{"compound": "clean (110) surface of molybdenum", "system": "band of the C-H stretch of CH bonded to two C, Mo and Pt (mixed with the C-H stretch of CH bonded to two C and three Mo; one mode per cell) at the reacting site after the step Pt(MeCp)Me3 → Pt(MeCp)Me2* + Me*, lateral cell size 1.1 nm²", "method": "rev-vdW-DF2", "remark": "other bonds also changed, which the equation doesn't show; the product may have lower forms", "average length of the bonds undergoing the stretching vibration [Å]": 1.104}
{"compound": "hydroxylated m-ZrO2(001) (7.5 μ-OH per nm²)", "system": "band of the O-H stretch of hydrogen-bonded OH bonded to two Zr (the higher in wavenumber of 2 such; one mode per cell) at the reacting site after the step O-H* + MoO2Cl2 → O-MoO2Cl* + HCl, lateral cell size 1.1 nm²", "method": "rev-vdW-DF2", "remark": "the product may have lower forms", "average length of the bonds undergoing the stretching vibration [Å]": 0.994}
{"compound": "β-Si3N4(0001) covered with NH2 (6.0 nm⁻²) and NH (6.0 nm⁻²)", "system": "band of the N-H stretch of weakly hydrogen-bonded NH bonded to two Si (one mode per cell) at the reacting site before the step N-H* + Ru(EtCp)(dmpd) → N-Ru(EtCp)* + Hdmpd (dmpd = 2,4-dimethylpentadienyl), lateral cell size 1.5 nm²", "method": "rev-vdW-DF2", "average length of the bonds undergoing the stretching vibration [Å]": 1.032}
{"compound": "(101) surface of α-cristobalite SiO2 with 4.9 Q³ silanols/nm²", "system": "band of the Si-O stretch of OH bonded to Si (mixed with the motion of the slab's own bonds; bend of OH bonded to Si; one mode per cell) at the reacting site before the step O-Hf(C5H5)(NMe2)(OH)* + H2O → O-Hf(C5H5)(OH)2* + HNMe2 (earlier: HfCp(NMe2)3 binds at O-H and loses NMe2 as HNMe2, then H2O replaces the grafted group's NMe2 with OH, releasing HNMe2), lateral cell size 1.6 nm²", "method": "r²SCAN+rVV10", "average length of the bonds undergoing the stretching vibration [Å]": 1.630, "Cartesian spring constant between the bonded atoms along the internuclear axis [eV/Å²]": 26.0, "contrib. of named motion to band [%]": 61}
{"compound": "otherwise H-saturated Si(110) surface", "system": "band of the Si-H stretch of SiH bonded to three Si (4 modes per cell) at the reacting site after the step BCl3(g) → BCl2* + Cl* (at two bonded surface atoms (bare Si and bare Si)), lateral cell size 1.3 nm²", "method": "rev-vdW-DF2", "remark": "the product may have lower forms", "average length of the bonds undergoing the stretching vibration [Å]": 1.502}
{"compound": "clean (111) surface of iridium", "system": "band of the symmetric Ga-C stretch of CH3 bonded to Ga (one mode per cell) at the reacting site after the step GaMe3 → GaMe2* + Me*, lateral cell size 1.0 nm²", "method": "r²SCAN+rVV10", "remark": "the product may have lower forms", "average length of the bonds undergoing the stretching vibration [Å]": 1.992, "Cartesian spring constant between the bonded atoms along the internuclear axis [eV/Å²]": 8.7}
{"compound": "hydroxylated α-Al2O3(0001) surface with 15.3 bridging OH groups per nm²", "system": "band of the Al-O stretch of OH bonded to two Al (one mode per cell) at the reacting site after the step O-HfCl3* + H2O → O-HfCl2(OH)* + HCl (earlier: HfCl4 binds at O-H and loses Cl as HCl), lateral cell size 1.4 nm²", "method": "PBEsol", "remark": "the product may have lower forms", "average length of the bonds undergoing the stretching vibration [Å]": 1.809}
{"compound": "clean (110) surface of tungsten", "system": "band of the C-C stretch of CH3 bonded to C (mixed with the rock of CH3 bonded to C; skeletal bend at S bonded to C and three W; one mode per cell) at the reacting site after the step EtSH → SEt* + H* (EtSH dissociates at a bond to H), lateral cell size 1.1 nm²", "method": "r²SCAN+rVV10", "remark": "the product may have lower forms", "average length of the bonds undergoing the stretching vibration [Å]": 1.510, "Cartesian spring constant between the bonded atoms along the internuclear axis [eV/Å²]": 19.2, "contrib. of named motion to band [%]": 61}
{"compound": "a-InGaZnO4 with 6.9 surface OH sites per nm²", "system": "band of the In-O stretch of OH bonded to Ga and In (mixed with the skeletal bend at OH bonded to Ga and In; skeletal bend at Mo bonded to Cl and four O; one mode per cell) at the reacting site before the step O-MoO2Cl* + H2O → O-MoO2(OH)* + HCl (earlier: MoO2Cl2 binds at O-H and loses Cl as HCl), lateral cell size 1.2 nm²", "method": "PBEsol", "remark": "one small patch, and a learned potential made the glass", "average length of the bonds undergoing the stretching vibration [Å]": 2.173}
{"compound": "Ru(0001) with 0.25 ML of O in hcp hollows, (2×2)", "system": "band of the Ti-Cl stretch of Cl bonded to Ti (one mode per cell) at the reacting site after the step TiCl4 → TiCl3* + Cl*, lateral cell size 1.0 nm²", "method": "r²SCAN+rVV10", "remark": "the product may have lower forms", "average length of the bonds undergoing the stretching vibration [Å]": 2.212, "Cartesian spring constant between the bonded atoms along the internuclear axis [eV/Å²]": 13.4, "contrib. of named motion to band [%]": 76}
{"compound": "hydroxylated m-HfO2(-111) surface (OH coverage: 2.3 nm⁻² terminal, 2.3 nm⁻² bridging)", "system": "band of the Ti-O stretch of O bonded to Hf and Ti (mixed with the bend of OH bonded to two Hf; one mode per cell) at the reacting site after the step O-H* + TiCl4 → O-TiCl3* + HCl, lateral cell size 1.3 nm²", "method": "PBEsol", "remark": "the product may have lower forms", "average length of the bonds undergoing the stretching vibration [Å]": 1.737}
{"compound": "Ge(100)-(2×1):H,SH (one of each per dimer, SH at the same end of every dimer in a row)", "system": "band of the symmetric N-C stretch of CH3 bonded to N (3 modes per cell) at the reacting site after the step S-H* + Hf(NMe2)4 → S-Hf(NMe2)3* + HNMe2, lateral cell size 1.3 nm²", "method": "PBEsol", "remark": "the product may have lower forms", "average length of the bonds undergoing the stretching vibration [Å]": 1.446}
{"compound": "clean (111) surface of copper", "system": "band of the C-H stretch of CH3 bonded to N (mixed with the symmetric C-H stretch of CH3 bonded to Si; 2 modes per cell) at the reacting site after the step SiMe3(NMe2) → SiMe3* + NMe2*, lateral cell size 0.9 nm²", "method": "r²SCAN+rVV10", "remark": "the product may have lower forms", "average length of the bonds undergoing the stretching vibration [Å]": 1.101, "Cartesian spring constant between the bonded atoms along the internuclear axis [eV/Å²]": 27.4}